r2SCAN meta-GGA run on ThPb (No. 141) finished: density = 11.85 g/cc, energy relative to the most stable decomposition products = 131 meV per atom, crystal binding energy relative to isolated atoms = 4.73 eV per atom, Fermi-level density of states = 0.86 per eV per atom; vs experiment: density = 12.51 g/cm³ (tetragonal, related to α-ThSi2, X-ray density, X-ray powder diffraction)
r2SCAN+rVV10 run on LaBiO₃ (No. 15) finished: density = 7.02 g/cc, energy relative to the most stable decomposition products = 101 meV per atom, crystal binding energy relative to isolated atoms = 5.55 eV per atom